Simulation summary

r2SCAN run on YIrAl [Pnma] finished: mass density = 8.94 g/cc, energy above the convex hull of competing phases = -21 meV/atom, atomisation energy per atom = 5.96 eV atom⁻¹, N(E_F) = 0.55 per eV per atom
r²SCAN+rVV10 run on MgBeSe2 [I-42d] finished: computed smallest direct band-gap energy E_g,dir = 3.17 eV
r²SCAN+U run on Ti2VO4 [C2/m] (remark: the magnetic order is undecided) finished: magnetic moment per atom = 0.71 μB per atom
r²SCAN+rVV10 run on IrN2 [P21/c], (001) surface finished: semi-local DFT electron affinity (EA) = 4.55 eV, E_vac − E_VBM (semilocal DFT) = 5.08 eV
HSE06 run on Pb3Te2Br2 [C2/m] finished: computed smallest direct band-gap energy E_g,dir = 1.64 eV
r2SCAN run on In2Ti2O7 [Pnma] finished: enthalpy of formation = -2.60 eV atom⁻¹
r2SCAN run on DyFe2Al [P-3m1], (10-10) surface finished: surface energy γ = 1.46 J/m^2
r2SCAN run on Co3RuO8 [Immm] finished: magnetic moment per atom = 0.09 μB per atom
HSE06 run on TlAg23S8F8 [P1] finished: computed smallest direct band-gap energy E_g,dir = 1.60 eV
the study of a defect in HSE06 (with r²SCAN's lattice and size correction) run on Al2BiSb [I-42d], point defect Ge(Al) finished: HSE06 trap depth of the deepest defect level, relative to the nearest band edge = 0.21 eV, germanium donor binding energy below the conduction band edge with the HSE06 hybrid functional = 0.21 eV
r2SCAN run on HfTa63N64 [Fm-3m] finished: magnetic moment per atom = 0.00 μB per atom
r2SCAN run on Sn2Te3O8 [Cmcm] finished: modulus of rigidity = 16 GPa, Young's modulus = 41 GPa
r2SCAN run on Pd4Cu5Sb [P-1] finished: magnetic moment per atom = 0.00 μB per atom
the study of a defect (r²SCAN, against HSE06's band edges) run on Sc3RhO6 [R-3], point defect Ru(i) finished: ΔE_f of the defect at midgap under optimal growth conditions for its formation = 5.74 eV, formation energy of the interstitial with the Fermi level at midgap, referenced to the pure element = 5.07 eV, ΔH_f of the defect at E_F = E_VBM + E_g/2 on its energetically preferred site, in its most favorable growth limit = 5.74 eV
r²SCAN+rVV10 run on Zn2BeTe3 [Cc] finished: enthalpy of formation = -0.50 eV atom⁻¹
r²SCAN+rVV10 run on Cd5Se4S [Imm2] finished: mean atomic volume = 27.7 Å³ per atom